formula	space group	case	method	remark	result
gas-phase dissociation FeCpH⁻ → FeCp⁻ + H	-	-	ωB97M-V//ωB97X-D3(BJ)	not checked against measurements	ΔE_diss(0 K) 3.23 eV
aluminum-doped 4H-SiC (P6_3mc) containing 1.3×10²¹ cm⁻³ of substitutional Al_Si (2.78% of that sublattice)	-	neutral impurity under periodic boundary conditions, hexagonal-layer site surrounded by 4 C, site-symmetry group 3m, cell held at the undoped r2SCAN lattice, without spin-orbit coupling	HSE06 on r2SCAN geometries	this method missed its lab check; another form is close in energy, and other methods may prefer it	rigid-band optical effective mass of the undoped host along the c axis at the same hole density 0.937 m₀; rigid-band basal-plane (⊥ c) hole optical mass of the dopant-free host at the same carrier concentration 1.08 m₀
InGaZnO4 (amorphous)	-	O atom (neighbours Ga at 1.84 Å (which has 3 O), In at 2.06 Å (5 O), In at 2.11 Å (6 O); 2.64 Å from the defect) at an O vacancy (charge +1; the missing O was bonded to 1 In, 2 Ga and 1 Zn; nearest metals Ga at 1.8 Å, Zn at 2.1 Å, In at 2.3 Å, Ga at 2.3 Å and Ga at 3.4 Å)	LAK on r2SCAN geometries	a learned potential made the glass; it may ionize in a larger cell; this form is never the stable one in HSE06	N_s↑ − N_s↓ in the atom's PAW sphere 0.005 electrons; p-electron spin moment of the atom within its PAW sphere 0.046 electrons
Al3V	No. 139	chlorine displaced off-center from the vanadium lattice site, D0₂₂ phase	LAK + defect scattering theory	not checked against measurements; only the initial slope, as a whole at.% may add far less	Δρ_0,avg/c in the dilute limit 195 μΩ cm per at.%
gaseous ZrCl(OMe)	-	name: chloro(methoxo)zirconium	B2GP-PLYP-D3(BJ)//ωB97X-D3(BJ)	not checked against measurements	anion vertical electron detachment energy (VEDE) 1.07 eV
electron-attachment-induced cleavage of vapor-phase WHF3 into neutral WF3 and the atomic hydrogen anion	-	-	r2SCAN-D4//ωB97X-D3(BJ)	not checked against measurements; a ground state's spin is unsure	thermochemical threshold E_th(0 K) 2.18 eV
reaction IrF2(OH)(g) → IrF(OH)(g) + F(g)	-	-	ωB97M-V//ωB97X-D3(BJ)	not checked against measurements	BDE(0 K) 3.37 eV
bare (-111) surface of monoclinic HfO2	-	C atom (in C3H10NSi; bonded to 3 H and Si; one of 3 alike) of reacted SiMe3(NHSiMe3) (split into C3H9Si (on O) and C3H10NSi (on Hf)), at a coverage of 0.76/nm²	PBEsol ΔSCF on r2SCAN+rVV10 geometries	its lab check passed, but had no case like this; other products may be lower	C 1s BE (vs. E_vac of the adsorbate-free surface, one-point calibration to experiment) 289.20 eV